- amorphous Al2O3/bixbyite In2O3(001) heterostructure containing a near-interface Sn_In center with extra H, 0.9 Å from interface 1, on the bixbyite In2O3 side: HSE06 hybrid DFT (remark: one site in one model; one charge is only metastable; the passivant doesn't stay bonded at the defect; its depth differs with its charge; this method missed its lab check) +2/+1 ionization level above the VBM of bixbyite In2O3 5.53 eV